formula & system & functional & remark & initial-state Ga 1s core-level binding energy shift relative to the Ga average in the defect-free film [eV] & ΔE$_{B}$(Ga 1s, initial state) with respect to the same site in the defect-free cell [eV] \\
\hline
amorphous In-Ga-Zn oxide (In:Ga:Zn = 3:1:1) & Ga atom (bonded to 4 O; 3.43 Å from the defect) at an O vacancy (charge 0; the missing O was bonded to 2 In and 1 Zn; nearest metals In at 2.0 Å, Zn at 2.1 Å, In at 2.6 Å, In at 2.7 Å and Ga at 3.4 Å) & r²SCAN & not checked against measurements; a learned potential made the glass; it may ionize in a larger cell; with the core hole its sign may differ & 0.12 & 0.02 \\